{"compound": "TiNF", "space_group": "Pmmn", "method": "HSE06", "net spin moment [μB/atom]": 0.0}
{"compound": "KI", "space_group": "Cmcm", "method": "PBE", "net spin moment [μB/atom]": 0.0}
{"compound": "LuAgSe2", "space_group": "I4_1md", "method": "r2SCAN+D4", "net spin moment [μB/atom]": 0.0}
{"compound": "Ca2MgSn", "space_group": "Fm-3m", "method": "r2SCAN", "net spin moment [μB/atom]": 0.0}
{"compound": "cubic perovskite NH4MnCl3", "space_group": "P-43m", "method": "r2SCAN+rVV10", "net spin moment [μB/atom]": 0.0}
{"compound": "NiMnSe2", "space_group": "Pmc2_1", "method": "r2SCAN+rVV10", "net spin moment [μB/atom]": 0.8}
{"compound": "Mn2RhAu", "space_group": "I4/mmm", "method": "r2SCAN", "net spin moment [μB/atom]": 0.0}
{"compound": "Sr2SiO4", "space_group": "P-3m1", "method": "r2SCAN", "net spin moment [μB/atom]": 0.0}
{"compound": "CuHS", "space_group": "P2_1/m", "method": "r2SCAN", "net spin moment [μB/atom]": 0.0}
{"compound": "LaCuOS", "space_group": "P4/nmm", "method": "r2SCAN", "net spin moment [μB/atom]": 0.0}
{"compound": "NaH2PO4", "space_group": "Fdd2", "method": "PBE0", "net spin moment [μB/atom]": 0.0}
{"compound": "Mn5CrO8", "space_group": "C2/m", "method": "r2SCAN+U", "remark": "the magnetic order is undecided", "net spin moment [μB/atom]": 0.0}
{"compound": "K3Au4Te4", "space_group": "P-6m2", "method": "r2SCAN", "net spin moment [μB/atom]": 0.0}
{"compound": "K2SiAs2", "space_group": "Ibam", "method": "HSEsol", "net spin moment [μB/atom]": 0.0}
{"compound": "Ca2MnGe2", "space_group": "C2/m", "method": "r2SCAN", "net spin moment [μB/atom]": 0.0}
{"compound": "KFeOF2", "space_group": "Imma", "method": "r2SCAN+U", "net spin moment [μB/atom]": 0.0}
{"compound": "LiIrBeSi", "space_group": "F-43m", "method": "PBE", "net spin moment [μB/atom]": 0.0}
{"compound": "SrCa5Pb3", "space_group": "Imm2", "method": "r2SCAN", "net spin moment [μB/atom]": 0.0}
{"compound": "RaNi2GeP", "space_group": "P4/nmm", "method": "r2SCAN", "net spin moment [μB/atom]": 0.0}
{"compound": "Sr2VSeS4", "space_group": "P-1", "method": "r2SCAN+rVV10", "net spin moment [μB/atom]": 0.0}
{"compound": "ZnIn2S4", "space_group": "I-4", "method": "r2SCANh", "net spin moment [μB/atom]": 0.0}
{"compound": "Li6NiN3", "space_group": "Cmcm", "method": "r2SCAN", "net spin moment [μB/atom]": 0.0}
{"compound": "CsSnIO6", "space_group": "P312", "method": "r2SCAN", "net spin moment [μB/atom]": 0.0}
{"compound": "Rb2KAu3P2", "space_group": "R-3m", "method": "r2SCAN+rVV10", "net spin moment [μB/atom]": 0.0}
{"compound": "Lu3PdZn2In3", "space_group": "P-62m", "method": "r2SCAN", "net spin moment [μB/atom]": 0.0}
{"compound": "MgMnO2", "space_group": "C2/c", "method": "PBE+U", "net spin moment [μB/atom]": 0.0}
{"compound": "Ba3FeRhO7", "space_group": "I4mm", "method": "r2SCAN", "remark": "the magnetic order is undecided", "net spin moment [μB/atom]": 0.4}
{"compound": "SrCuScSe3", "space_group": "Cmcm", "method": "r2SCAN+rVV10", "net spin moment [μB/atom]": 0.0}
{"compound": "HgAl2O4", "space_group": "I-4", "method": "PBE", "net spin moment [μB/atom]": 0.0}
{"compound": "GdMgAu5", "space_group": "I-4m2", "method": "r2SCAN", "net spin moment [μB/atom]": 1.0}
{"compound": "perovskite KVF3", "method": "r2SCAN+U+rVV10", "net spin moment [μB/atom]": 0.0}
{"compound": "TeO2", "space_group": "P-42_1c", "method": "HSE06", "net spin moment [μB/atom]": 0.0}